Simulation summary

compound  system  method  remark  result
SiH$_{3}$N(CH$_{3}$)$_{2}$ on Ni/Si-terminated NiSi(111) with 7.8 preadsorbed Ni atoms/nm²  1.16 nm² cell  rev-vdW-DF2  an adsorbed state may be short-lived; it may split as it lands  net Bader charge on the adsorbate 0.05 e; work function change on adsorption -0.62 eV; highest harmonic wavenumber of the adsorbate 3021 cm-1
clean In$_{0.5}$Ga$_{0.5}$As(110) with adsorbed N$_{2}$O  coverage 0.69 per nm², intact  r2SCAN+rVV10  the alloy is an ordered stand-in  net Bader charge on the adsorbate -0.03 e; vacuum level shift on adsorption -0.18 eV
CH$_{3}$CH$_{2}$OH on Rh(111) with 1.9 preadsorbed MeCp ligands per nm²  1.57 nm² cell  rev-vdW-DF2  -  net Bader charge on the adsorbate -0.03 e; work function change on adsorption -0.14 eV; highest harmonic wavenumber of the adsorbate 3331 cm-1
SiHI2 adsorbed on Ru/Si-terminated CsCl-type RuSi(110) precovered with 6.2 CO per nm²  0.97 nm² cell  rev-vdW-DF2  -  net Bader charge on the adsorbate 0.13 e; work function change on adsorption -0.20 eV; highest harmonic wavenumber of the adsorbate 2125 cm-1